| Compound | Case | Theory | Remark | Result |
|---|---|---|---|---|
| bare Ru(0001) surface | reaction RuCpEt(CO)2 → C9H9O2Ru* + H* (by C-H scission; RuCpEt(CO)2 = dicarbonyl(cyclopentadienyl)(ethyl)ruthenium) at a full inhibitor layer of butanethiol (bound by BuSH → C4H9S* + ½ H2; 5.7 per nm²), less one molecule per cell,, 1.57 nm² cell | r²SCAN+rVV10 | an unconfirmed saddle | reacting C-H distance at the transition state 1.37 Å; reacting H-Ru distance at the transition state 1.67 Å; reacting C-Ru distance at the transition state 2.70 Å |
| bare W(110) surface | reaction HfCp(NMe2)3 → C11H22HfN3* + H* (by C-H scission; HfCp(NMe2)3 = (cyclopentadienyl)tris(dimethylamido)hafnium) at a full inhibitor layer of (dimethylamino)trimethylsilane (bound by SiMe3(NMe2) → SiC5H14N* + ½ H2; 2.0 per nm²), less one molecule per cell,, 1.48 nm² cell | r²SCAN+rVV10 | an unconfirmed saddle | reacting C-H distance at the transition state 1.39 Å; reacting H-W distance at the transition state 2.14 Å; reacting C-W distance at the transition state 3.24 Å |